DFT results

At the HSE06-D3(BJ)//r²SCAN+rVV10 level, the reaction Al-O-H* + Sn(NMe2)4 → Al-O-Sn(NMe2)3* + HNMe2 (next cycle's ligand exchange; following O-H* + AlMe3 → O-AlMe2* + CH4 and then O-AlMe2* + H2O → O-AlMe(OH)* + CH4 and then O-AlMe(OH)* + H2O → O-Al(OH)2* + CH4; the grafted Al is bonded to one O and one OH of the surface) on α-cristobalite SiO2(101) with 4.9 single silanols per nm² (1.63 nm² cell) (remark: not checked against measurements; includes a rearrangement of the surface; the starting surface has a lower form) shows an energy of adsorption of the unreacted species (exothermic taken as negative) of -1.63 eV.